Computed values

amorphous Al2O3 with a surface F density of 7.2 nm⁻², reaction F* + Hf(MeCp)2Me(OMe) → Me* + Hf(MeCp)2F(OMe) (Hf(MeCp)2Me(OMe) = methoxo(methyl)bis(methylcyclopentadienyl)hafnium), 2.22 nm² of surface per supercell by optB88-vdW//r2SCAN+rVV10 (remark: not checked against measurements; one patch of a glass that a learned potential made; other bonds change too; the slab has a lower form) => reaction energy between isolated reactants and isolated products -0.06 eV, desorption energy E_des of the gas-phase product 1.38 eV
(0001) surface of wurtzite CoO bearing 5.7 bridging OH groups per square nanometre, representing cobalt native oxide, reaction Mo(PhEt)2 → C16H19Mo* + H* (by C-H scission; Mo(PhEt)2 = bis(ethylbenzene)molybdenum), 1.40 nm² of surface per supercell by rev-vdW-DF2//r2SCAN+rVV10 (remark: not checked against measurements; this method nearly closes the oxide's gap) => energy change of reaction from isolated reactants to adsorbed products 0.43 eV
alpha-cristobalite SiO2(101) with a surface Cl concentration of 4.9 atoms nm⁻², reaction MoCl5 → MoCl4(Cl)* + Cl* (in which the surface's Si-Cl bond parts, with what it took from the surface in brackets), 1.63 nm² of surface per supercell by rev-vdW-DF2//r2SCAN+rVV10 (remark: not checked against measurements) => energy change of reaction from isolated reactants to adsorbed products -0.35 eV
Mo(110) (clean surface), reaction MoO2Cl2 → MoO2Cl2* (between the inhibitors) at a full inhibitor layer of pyridine (bound by pyridine → C5H4N* + ½ H2; 4.6 per nm²), 1.54 nm² of surface per supercell by optB88-vdW//r2SCAN+rVV10 (remark: not checked against measurements; the inhibitors move aside, over an unknown barrier) => energy change of reaction from isolated reactants to adsorbed products -2.84 eV
amorphous InGaZnO4 surface bearing 6.9 OH groups per nm², reaction O-H* + Ru(tmm)(CO)3 → O-Ru(CO)3(tmm·H)* (Ru(tmm)(CO)3 = tricarbonyl(trimethylenemethane)ruthenium) at a full inhibitor layer of aniline (bound by aniline + OH* → C6H6N* + H2O; 4.3 per nm²), less one molecule per cell,, 1.16 nm² of surface per supercell by rev-vdW-DF2//r2SCAN+rVV10 (remark: not checked against measurements; one patch of a glass that a learned potential made; other bonds change too; the slab has a lower form) => energy change of reaction from isolated reactants to adsorbed products 0.50 eV
bare Cu(100), reaction MoCl5 → MoCl5* (between the inhibitors) at a full inhibitor layer of butanethiol (bound by BuSH → C4H9S* + ½ H2; 5.9 per nm²), less one molecule per cell,, 1.01 nm² cell by optB88-vdW//r2SCAN+rVV10 (remark: not checked against measurements; the inhibitors move aside, over an unknown barrier; the reference layer relaxed to a lower form) => energy change of reaction from isolated reactants to adsorbed products -1.99 eV
amorphous HfO2 surface bearing 6.7 OH groups per nm², reaction O-H* + Mo(NMe2)4 → O-Mo(NMe2)3* + HNMe2 (Mo(NMe2)4 = tetrakis(dimethylamido)molybdenum), 1.19 nm² of surface per supercell by ωB97M-V//r2SCAN+rVV10 (remark: not checked against measurements; one patch of a glass that a learned potential made; the path was followed in a higher electronic state) => energy change of reaction from isolated reactants to adsorbed products -2.30 eV, desorption energy E_des of the gas-phase product 0.96 eV
bare TiN(100) slab, reaction Mo(CO)6 → Mo(CO)5* + CO* at a full inhibitor layer of 1,3-dimethylimidazol-2-ylidene (bound by IMe → C5H7N2* + ½ H2; 3.4 per nm²), 1.78 nm² of surface per supercell by r2SCAN+rVV10 (remark: not checked against measurements; a product has no bond to the surface, and might desorb; its electronic state is in doubt) => energy change of reaction from isolated reactants to adsorbed products -0.80 eV
β-Si3N4(0001) with 6.0 OH and 6.0 NH per nm², carrying the product of O-H* + Ru(cymene)(chd) → O-Ru(cymene)(chd·H)*, reaction Ru(cymene)(chd·H)* + H2 → RuH(cymene)(chd·H)* + H* (with that H on an atom that held the fragment), 1.50 nm² cell by rev-vdW-DF2//r2SCAN+rVV10 (remark: not checked against measurements; a product has no bond to the surface, and might desorb; other bonds change too; the slab has a lower form) => E(adsorbed products) − E(separated reactants), with the surface annealed -0.41 eV
W(110) (clean surface), reaction ZrCp(NMe2)3 → C11H22N3Zr* + H* (by C-H scission; ZrCp(NMe2)3 = (cyclopentadienyl)tris(dimethylamido)zirconium) at a full inhibitor layer of (dimethylamino)trimethylsilane (bound by SiMe3(NMe2) → SiC5H14N* + ½ H2; 2.0 per nm²), less one molecule per cell,, 1.48 nm² of surface per supercell by optB88-vdW//r2SCAN+rVV10 (remark: not checked against measurements) => energy change of reaction from isolated reactants to adsorbed products -2.04 eV
Ru(0001) (clean surface), reaction RuO4 → RuO3* + O* at a full inhibitor layer of butyltrihydroxysilane (bound by Si(nBu)(OH)3 → SiC4H11O3* + ½ H2; 5.1 per nm²), less one molecule per cell,, 1.57 nm² of surface per supercell by optB88-vdW//r2SCAN+rVV10 (remark: not checked against measurements; the reference layer relaxed to a lower form) => energy change of reaction from isolated reactants to adsorbed products -3.43 eV
Si(100)-2×1:Cl, with a single Cl on every dimer atom, reaction Hf(NEtMe)4 → Hf(NEtMe)3* + NEtMe* (opening one of the surface's Si-Si bonds; Hf(NEtMe)4 = tetrakis(ethylmethylamido)hafnium), 1.18 nm² of surface per supercell by optB88-vdW//r2SCAN+rVV10 (remark: not checked against measurements) => energy change of reaction from isolated reactants to adsorbed products 1.02 eV
Mo native oxide, modeled as a-MoO3 with 4.1 OH/nm², reaction O-H* + MoO2Cl2 → O-MoO2Cl* + HCl at a full inhibitor layer of ethanol (bound by EtOH + OH* → C2H5O* + H2O; 3.4 per nm²), less one molecule per cell,, 1.46 nm² of surface per supercell by optB88-vdW//r2SCAN+rVV10 (remark: not checked against measurements; one patch of a glass that a learned potential made) => energy change of reaction from isolated reactants to adsorbed products -0.51 eV
hydroxylated hexagonal La2O3(0001) (10.0 OH/nm²), reaction O-H* + Ru(dmbd)(CO)3 → O-Ru(CO)3(dmbd·H)* (Ru(dmbd)(CO)3 = tricarbonyl(2,3-dimethylbutadiene)ruthenium), 1.20 nm² of surface per supercell by optB88-vdW//r2SCAN+rVV10 (remark: not checked against measurements; other bonds change too; the slab has a lower form; the surface has many forms, and lower ones may exist) => energy change of reaction from isolated reactants to adsorbed products 0.23 eV
disordered RuO2 layer on Ru(0001), with 3.8 OH per nm² (a model of ruthenium's native oxide), reaction MoCl5 → MoCl4* + Cl* at a full inhibitor layer of 3-hexyne (bound by hexyne → C6H10*; 0.6 per nm²), 1.57 nm² cell by optB88-vdW//r2SCAN+rVV10 (remark: not checked against measurements; its electronic state is in doubt; one patch of a glass that a learned potential made) => energy change of reaction from isolated reactants to adsorbed products -1.93 eV
Co(0001) (clean surface), reaction Co(CO)3(NO) → Co(CO)3* + NO*, 0.84 nm² of surface per supercell by r2SCAN+rVV10 (remark: not checked against measurements) => E(adsorbed products) − E(separated reactants), with the surface annealed -2.79 eV